DFT results

At the r2SCAN+U shifted to the HSE06 gap level, PaUTi2O8 in P1 shows a long-wavelength limit of the optical refractive index n∞ of 2.42, an optical dielectric constant of 5.86, an index of refraction at 589 nm of 2.53, a long-wavelength birefringence of 0.120, a Δn(589 nm) of 0.665 and an absorption threshold for vertical transitions at α = 1 μm⁻¹ of 1.62 eV.

According to r2SCAN+rVV10 shifted to the HSE06 gap, Rb₃Na₂Cl₃F₂ in I4/mmm has a long-wavelength limit of the optical refractive index n∞ of 1.51, an optical dielectric constant of 2.28, an index of refraction at 589 nm of 1.52, a long-wavelength birefringence of 0.001, a Δn(589 nm) of 0.001 and a V-number of 55.